Calculated properties

Calculations on rhombohedral MgHg4Se2Te3 [No. 160] (same cell size and shape as CdHg4Se2Te3) with r2SCAN meta-GGA yield a mean distance to the closest neighbouring atom of 2.752 angstrom and a ⟨d⟩ from the Mg site to its 4 NNs of 2.790 angstrom.
Calculations on monoclinic Ni3Sn4 [No. 12] (strained +3.6% in shear between [010] and [100]) with r2SCAN meta-GGA yield a mean distance to the closest neighbouring atom of 2.573 angstrom, a shortest Sn–neighbor distance in the first coordination shell of 2.534 angstrom and a maximum distance from Sn to its first-shell neighbors of 2.945 angstrom.
With HSE06 hybrid DFT, we obtain for tetragonal AlNbO4 [No. 109] (strained +0.75% in shear between [001] and [100]) a mean distance to the closest neighbouring atom of 1.888 angstrom, a shortest Nb–neighbor distance in the first coordination shell of 1.902 angstrom and a maximum distance from Nb to its first-shell neighbors of 2.062 angstrom.
Calculations on orthorhombic K2Li2TiSe4 [No. 21] (same cell size and shape as K2Li2TiTe4) with r2SCAN meta-GGA yield a mean distance to the closest neighbouring atom of 2.722 angstrom and a ⟨d⟩ from the Se site to its 3 NNs of 2.598 angstrom.